Simulation summary

With DFT (r2SCAN), we obtain for tetragonal LaCo₄Zn₈ (I4/mmm, #139) a stiffness matrix element C11 of 208 GPa, a stiffness matrix element C12 of 38.7 GPa, a stiffness matrix element C13 of 60.1 GPa, a stiffness matrix element C33 of 214 GPa, a stiffness matrix element C44 of 19.6 GPa and a stiffness matrix element C66 of 24.4 GPa.
Calculations on tetragonal LaPt₃Ga₄ (P4/mmm, #123) with DFT (r2SCAN) yield a magnitude of CQ(Ga) of 7.45 MHz and a maximum gallium nuclear quadrupole resonance (NQR) frequency of 3.85 MHz.
With DFT (r2SCAN), we obtain for PbWO3(SeO3) (P-1) a stiffness matrix element C44 of 27.7 GPa, a stiffness matrix element C55 of 16.5 GPa, a stiffness matrix element C66 of 27.1 GPa, a stiffness matrix element C14 of 0.0 GPa, a stiffness matrix element C15 of 4.1 GPa and a stiffness matrix element C16 of -3.0 GPa.
With DFT (r2SCAN), we obtain for orthorhombic NbFeCoIr (Pmmm, #47) a reflectance at a wavelength of 450 nm of 65 %, a reflectance at a wavelength of 550 nm of 65 %, a reflectance at a wavelength of 633 nm of 64 % and a reflectance at a wavelength of 650 nm of 63 %.